crystal & space group & case & method & remark & result & measured \\
\hline
MnCoRuSn & Pmmm & - & SCAN+rVV10 & - & DOS near EF (about ±0.4 eV) 0.638 states/eV per atom; spin polarization ratio near the Fermi energy 0.07 %; max. atomic spin moment ms 3.694 μB & - \\
Cd2Na2F4BrCl & I4mm & - & HSE06+BSE & - & index of refraction n at a wavelength of 589 nm accounting for electron-hole attraction 1.766 & - \\
Al2Zn3Y & P6/mmm & - & PBEsol & without LO-TO splitting & ω_max(Γ) 344 cm⁻¹ & - \\
Ba2AuIn3 & Cm & at 8 GPa & HSE06 & - & cell volume per atom 26.6 A^3/atom & - \\
La2PtGa & Amm2 & - & PBEsol & - & lattice parameter a 4.313 angstrom; lattice parameter b 4.257 angstrom; length of lattice vector c 11.04 angstrom; density ρ 8.891 g/cm^3; nearest-neighbor distance averaged over all atoms 2.897 angstrom & - \\
TlIrBe4 & F-43m & - & MS0 & - & cell volume per atom 10.9 A^3/atom & - \\
Au2Pd3Zr & Cmmm & -2% isotropic strain within the (001) plane & MACE-MPA-0 (machine-learned potential) & - & lowest Γ-point phonon frequency excluding acoustic modes (imaginary reported as negative) 84.40 cm⁻¹ & - \\
AlSe & R-3m & - & rev-vdW-DF2 & without LO-TO splitting & ω_max(Γ) 451 cm⁻¹ & - \\
ordered In0.75Ga0.25P0.5Sb0.5 & Cm & under an applied pressure of 1 GPa & r2SCAN+rVV10 & doubtful: the gap is so narrow that the bands may be crossed or inverted & computed smallest valence-to-conduction band gap at the same k-point 0.032 eV & - \\
HfIrCuAl & F-43m & - & r2SCAN & - & computed energy gap 0.00 eV & - \\
Ga2Te3 & P21/m & - & r2SCAN & - & density ρ 5.434 g/cm^3; nearest-neighbor distance averaged over all atoms 2.622 angstrom; lattice parameter a 7.693 angstrom; lattice parameter b 4.033 angstrom; length of lattice vector c 10.35 angstrom; conventional-cell β 96.32 degrees & Ga2Te3 (zinc blende, F-43m): density = 5.57 g/cm³ \\
MnNbRb2F6 & Fm-3m & - & HSE06 & doubtful: a reported test of magnetic order or of stability may not show what is said of it & total magnetic moment per atom 0.20 μB/atom & - \\
In3PdIr2Mg3 & P-62m & - & PBEsol & - & B0 115 GPa & - \\
Al2InYN4 & I-4 & +4.5% isotropic strain within the (001) plane & r2SCAN & without LO-TO splitting & ω_max(Γ) 684 cm⁻¹ & - \\
Sc2PSe & P4/mmm & - & r2SCAN & - & basal-plane ρe-ph at 300 K 18.46 micro-ohm cm; phonon contribution to the c-axis resistivity at 300 K 17.82 micro-ohm cm; electron-phonon coupling constant λ 0.305; electronic MFP λe (T = 300 K) 8.242 nm & - \\
Ge2Si & Fm-3m & - & PBEsol & without LO-TO splitting & ω_max(Γ) 233 cm⁻¹ & - \\